Computed values

According to DFT-HSE06, the Si_In-O_i complex in c-In2O3 (lowest formation energy configuration for each q) (remark: not checked against measurements) has a defect relaxation volume in charge state +1 at E_F = E_VBM of -3.6 Å³, a relaxation volume in charge state +1 with the Fermi level at the conduction band minimum of 2.3 Å³, a minimum dE_f/dε over defect orientations for biaxial tensile strain in the (001) plane, q = +1, E_F at the VBM of 13 meV/%, a maximum dE_f/dε over defect orientations for biaxial tensile strain in the (001) plane, q = +1, E_F at the VBM of 79 meV/%, a strain derivative of the defect formation energy for uniaxial stress along [110] (tensile strain positive), charge state +1, E_F at the VBM, minimum over defect orientations of -42 meV/% and a strain coefficient of the formation energy (tension positive) for uniaxial loading along [110] with free lateral relaxation, most positive over orientations, charge +1, Fermi level at E_V of 59 meV/%.

According to DFT-PBEsol, Ru(0001)-supported Ag5 cluster (no chemical reaction with the support) (remark: the same calculation in r2SCAN+rVV10 missed its lab check) has an energy of the heaped or upright form less the flat-lying form of 0.70 eV.

According to r2SCAN with semicore states, an In atom (bonded to 6 O at 2.07 to 2.57 Å) in In-Ga-O in the amorphous phase (In:Ga at. ratio 1:1) (non-defective cell, melt-quench realization 2) (remark: such values missed their lab check, which had only other elements; a learned potential made the glass; the sign means little, as η is near 1) has a QCC C_Q for In-115 of -234 MHz.

At the B2GP-PLYP-D3(BJ)//ωB97X-D3(BJ) level, the gas-phase dissociative ionization e⁻ + MoSF3 → MoF3⁺ + S + 2 e⁻ (remark: not checked against measurements) shows a thermodynamic threshold (T = 0 K) of 13.52 eV.

At the harmonic transition-state theory on optB88-vdW//rev-vdW-DF2 level, the NH3 + Br → NH2 + HBr reaction with all species adsorbed on Mo(111) (remark: the same calculation in rev-vdW-DF2 missed its lab check on barriers) shows a log10(k_f/s⁻¹) at 200 °C, per site at unit coverages of -7.1, a log10(k_f/s⁻¹) at 300 °C, per site at unit coverages of -3.7, a log10(k_f/s⁻¹) at 400 °C, per site at unit coverages of -1.3 and a log10 of the reverse rate constant in s⁻¹ at 300 °C, per site at unit coverages of 11.3.

According to r2SCAN+rVV10, the etch step *Al + *NH2 + HBr(g) → *Al-Br + NH3(g) (HBr turning NH2 into NH3) on AlN(10-10), with one NH2 on each top Al and one H on each top N (0.93 nm² cell) (remark: not checked against measurements) has an energy of reaction for infinitely separated reactants and products of -0.85 eV and a reaction energy from separated reactants to separated products at the most favorable site found of -0.96 eV.

According to r2SCAN ΔSCF on r2SCAN+rVV10 geometries, an O atom (bonded to C) of intact adsorbed CO on amorphous InGaZnO4 surface with OH at an areal density of 6.9 nm⁻² (coverage = 0.86/nm2) (remark: its lab check passed, but had no case like this; one small patch, and a learned potential made the glass; the surface is metastable, as it has a lower form; at best metastable, as a reacted form is lower; a bond of the surface opens) has a binding energy E_b of the oxygen 1s level with respect to the vacuum level of the surface without adsorbates (calibrated to one measured line) of 536.29 eV, an O 1s chemical shift referenced to the substrate's own O 1s line of 1.75 eV, an initial-state contribution to the O 1s core-level shift relative to the substrate peak of 0.66 eV and a relaxation contribution to the O 1s chemical shift with respect to the substrate peak of 1.09 eV.

At the r2SCAN+rVV10 level, the etch step (*Ge)SiF3 + HF(g) → *GeH + SiF4(g) (HF breaking the last Si-Ge back bond; once the site has reacted with 2 HF) on Si0.5Ge0.5(100)-(2×1) surface, each dimer atom capped by one H (1.22 nm² cell, Si site starting with 1.58, 1.59 and 1.59 Å bonds to F and one 2.37 Å bond to Ge) (remark: this method missed its lab check on barriers; one random arrangement of the alloy) shows a barrier height measured from the adsorbed state of 1.40 eV, a transition-state energy vs. reactants at infinite separation of 1.12 eV and a reverse activation energy from the adsorbed products of 2.75 eV.

According to r2SCAN+rVV10, non-polar orthorhombic HfO2 (space group Pbcn) doped with 6.25 cat.% Nd and charge-balanced by oxygen vacancies on 1.56% of oxygen sites (stress-free, Hf30Nd2O63 SQS supercell, one configuration) has an effective coordination number of Nd of 5.9, a mean interatomic distance from Nd to its bonded neighbors of 2.335 Å, an effective coordination number of Hf of 5.7, a mean interatomic distance from Hf to its bonded neighbors of 2.079 Å, an effective coordination number of O of 2.8 and a mean interatomic distance from O to its bonded neighbors of 2.085 Å.

According to RPBE, Mo at the coincidence interface of Ru(0001) with Si-terminated 3C-SiC(111) (one solute atom per 0.76 nm², matched at 4:3 surface cells, rotated by 30°, SiC strained by 1.4% and 1.4%) (remark: not checked against measurements; an idealized interface, with no sites tried inside the SiC) has a solute segregation energy to the lowest-energy site from a substitutional site in bulk Ru (negative if bound) of -0.38 eV.

At the unimolecular rate theory on ωB97M(2)//PBE0-D3(BJ) level, gaseous CH3CHCHN(CH3)CH3 (10 Pa in 100 Pa of N2) (remark: the same calculation in ωB97M-V missed its lab check on main-group rates; faster routes may be missing) shows a log10 of the upper-bound overall first-order rate of one-step unimolecular decomposition in s⁻¹ at 100 °C of -20.6, a log10 of the upper-bound overall first-order rate of one-step unimolecular decomposition in s⁻¹ at 200 °C of -12.3, a log10 of the upper-bound overall first-order rate of one-step unimolecular decomposition in s⁻¹ at 300 °C of -6.8, a log10 of the upper-bound overall first-order rate of one-step unimolecular decomposition in s⁻¹ at 400 °C of -3.0 and a temperature giving an upper bound of 0.01 s⁻¹ on the total first-order rate constant for one-step unimolecular decomposition of 435 °C.

According to HSE06 ΔSCF on r2SCAN geometries, the Al_Zr-V_O complex in monoclinic ZrHfO4 (space group No. 7) (polar orthorhombic phase, Hf and Zr in alternate (001) planes, charge -1, on the O site with 2 Hf at 2.12 to 2.24 Å and 2 Zr at 2.15 to 2.26 Å, atom: Al with 6 O at 1.90 to 2.13 Å, part of the defect) (remark: such values missed their lab check, which had only other elements) has an Al 2p XPS chemical shift vs. Al on the Hf site (q = -1) of -0.26 eV.

At the ωB97M-V//ωB97X-D3(BJ) level, gaseous Si(iBu)F2 (name: difluoro(isobutyl)silicon) shows a contribution of silicon 3p atomic orbitals to the molecular orbital that loses an electron on vertical ionization of 41 %, a contribution of silicon 3s atomic orbitals to the molecular orbital that loses an electron on vertical ionization of 21 %, a contribution of carbon 2p atomic orbitals to the molecular orbital that loses an electron on vertical ionization of 13 %, a contribution of fluorine 2p atomic orbitals to the molecular orbital that loses an electron on vertical ionization of 11 %, a contribution of hydrogen 1s atomic orbitals to the molecular orbital that loses an electron on vertical ionization of 5 % and a fraction of the vertically ionized orbital outside the occupied free-atom shells of 6 %.

At the RPBE//rev-vdW-DF2 level, the surface reaction SiCl3CH3_ads → CH3_ads + SiCl3_ads over W(110) (remark: the path may rise further; only an estimate, as no saddle converged; further bonds break past the saddle) shows a TS energy vs. gas-phase reactant of 0.53 eV.

At the ωB97M-V//ωB97X-D3(BJ) level, the gas-phase protolysis Ti(N(CH3)2)4 + N2H4 → Ti(N(CH3)2)3(NH2NH) + HN(CH3)2 (remark: this method missed its lab check on activation energies) shows an enthalpy of activation at 298 K (singlet pathway, from separated reactants) of 30.2 kJ/mol.

At the DFT-r2SCAN level, an O atom (bonded to 3 Ga; 3.22 Å from the defect) at an O vacancy holding two H (charge +2; as one H on metal and a hydroxyl; the missing O was bonded to 3 Ga; nearest metals Ga at 1.8 Å, Ga at 1.9 Å, Ga at 2.2 Å, Ga at 2.8 Å and Ga at 2.9 Å) in Ga2O3 with an amorphous structure (remark: not checked against measurements; a learned potential made the glass; without the cell's charged background, about 0.2 eV higher per unit of positive charge; with the core hole its sign may differ) shows an O 1s BE shift (initial state only) vs. mean O BE of the defect-free film of 0.00 eV and an O 1s binding energy shift in the initial-state approximation, relative to the same atom without the defect of 0.09 eV.